DFT results

crystal; space group; system; theory; remark; result
cubic NbAlPb2O6; Fm-3m; +3.6% shear strain between [001] and [110]; PBEsol; without LO-TO splitting; highest Γ-point phonon frequency 804 cm-1
tetragonal PtRh2LaB; P4/mmm; -; PBEsol+DMFT; -; "largest lasting magnetic moment of any d shell in the paramagnetic regime 0.000 Bohr magnetons; max. d-shell μ_inst 1.202 Bohr magnetons; QP mass enhancement 1.070"
orthorhombic AlAgO2; Pna2_1; +4.5% uniaxial strain along [001], other dimensions held; HSE06; -; calculated minimum direct band gap 2.547 eV
tetragonal WBaSe4; I4_1/a; -; PBEsol; -; calculated Eg 0.86 eV
orthorhombic Ir5Mo; Cmmm; on the lattice of CrIr5; PBEsol; -; DOS near EF (about ±0.2 eV) 0.695 states/eV per atom
TaNbGe; I4mm; -; PBEsol; -; "elastic constant C13 119.7 GPa; elastic constant C33 375.9 GPa; elastic constant C44 82.77 GPa; ħω_p (directional average) 4.728 eV; intraband plasma frequency ωp (E ∥ ab) 4.222 eV; unscreened plasma frequency along c 5.606 eV"
orthorhombic NaKS; Pnma; on the lattice of KCuS; HSE06; without LO-TO splitting; highest Γ-point phonon frequency 400 cm-1
rhombohedral NbW4Ta2; R-3m; -; PET-MAD-S 1.6 (machine-learned potential); -; lowest Γ-point phonon frequency excluding acoustic modes (imaginary reported as negative) 105.8 cm-1
cubic VGaO4; F-43m; -; r²SCAN+D3(BJ); -; "lowest Γ-point phonon frequency excluding acoustic modes (imaginary reported as negative) -67.50 cm-1; direction-averaged optical dielectric constant 2.602; long-wavelength refractive index n∞ averaged over polarisation directions 1.613; optical anisotropy Δn (ne − no) 0.000"
monoclinic HfSn2Te6; C2/m; -; rVV10; -; "DOS near EF (about ±0.2 eV) 0.689 states/eV per atom; isotropic shear modulus μ (Hill approximation) 9.30 GPa; VRH Young's modulus 25.62 GPa; Poisson's ratio (Hill) 0.378"
orthorhombic Al5N2As3; Imm2; on the lattice of Ga5N2As3; HSE06; -; DOS near EF (about ±0.2 eV) 0.020 states/eV per atom
antiperovskite Co4N; -; +2% uniaxial strain along [111]; PBEsol; without LO-TO splitting; highest Γ-point phonon frequency 649 cm-1